Computed values

When S_{N} (site 1 of 2) in Sc10Ge4N3 [I4/mmm] (sublattice concentration 1/6) is calculated with optB88-vdW (remark: doubtful: it includes the strain energy of another functional's geometry), the substitutional energy is 2.65 eV.